First-principles data

Cl1 I1 (P2_1/c); r²SCAN+D4; net moment: 0.00 μB/atom
Na2Zn3O4 (sodium zinc oxide) (C2/m); r2SCAN; net moment: 0.00 μB/atom
Li3NiN (Pm-3m); PBEsol (remark: the magnetic order is undecided); net moment: 0.00 μB/atom
LuMnCoSi2 (lutetium manganese cobalt silicide) (I-4m2); r2SCAN; net moment: 0.70 μB/atom
K2TlBi intermetallic (Fm-3m); r2SCAN; net moment: 0.00 μB/atom
Cs2SrCl4 (cesium strontium chloride) (I4/mmm); HSEsol; net moment: 0.00 μB/atom
kesterite Cu2ZnGeSe4; r2SCAN; net moment: 0.00 μB/atom
CdI2-type HfSe2; r2SCAN; net moment: 0.00 μB/atom
Ca3Pt4In4 intermetallic (I-43m); r2SCAN; net moment: 0.00 μB/atom
Br3 Cl6 Sb1 (C2); r²SCAN+D4; net moment: 0.00 μB/atom
Br1 Cr1 Cu6 O8 (Fm-3m); r2SCAN; net moment: 0.19 μB/atom
WMoF6 (tungsten molybdenum fluoride) (P4/mmm); r²SCANh; net moment: 0.00 μB/atom
Pd5TlAl2 (P4/mmm); r2SCAN; net moment: 0.00 μB/atom
LaEuAl2O6 (lanthanum europium aluminum oxide) (Imm2); r2SCAN; net moment: 0.60 μB/atom
PbHfF6 (R-3); r2SCAN; net moment: 0.00 μB/atom
Cs2Mg4Cd13 intermetallic (R3m); r2SCAN; net moment: 0.00 μB/atom
Ac2ThSnS3 (Cc); r²SCAN+rVV10; net moment: 0.00 μB/atom
BaI2 (barium iodide) (Fm-3m); r²SCAN+rVV10; net moment: 0.00 μB/atom
Cl1 I2 Na3 (P-3m1); r²SCAN+rVV10; net moment: 0.00 μB/atom
KNaMnO2 (potassium sodium manganese oxide) (Cccm); r2SCAN; net moment: 0.00 μB/atom
MnMoN (manganese molybdenum nitride) (I4_1md); r2SCAN; net moment: 0.00 μB/atom
ferruccite (NaBF4) (Cmcm); r2SCAN; net moment: 0.00 μB/atom
Pb2ZrTiO6 (lead zirconium titanium oxide) (P4mm); r²SCAN+rVV10; net moment: 0.00 μB/atom
Lu3Co11B4 (lutetium cobalt boride) (P6/mmm); r2SCAN (remark: the magnetic order is undecided); net moment: 0.59 μB/atom
I2 La2 P1 (P-3m1); r²SCAN+rVV10; net moment: 0.00 μB/atom
H2 K1 O4 P1 (Cc); r2SCAN; net moment: 0.00 μB/atom
C2 In1 K1 N4 (C2/c); r2SCAN; net moment: 0.00 μB/atom
ZrTi2Ga4 intermetallic (I4/mmm); r2SCAN; net moment: 0.00 μB/atom
Cl1 Sb1 Te1 (P3m1); r²SCAN+rVV10; net moment: 0.00 μB/atom
Ca3N2 (calcium nitride) (P-3m1); r²SCAN+rVV10; net moment: 0.00 μB/atom
Rb2O (rubidium oxide) (R-3m); r²SCAN+rVV10; net moment: 0.00 μB/atom
Na2CuBe3P3 (sodium copper beryllium phosphide) (R3m); r²SCAN+rVV10; net moment: 0.00 μB/atom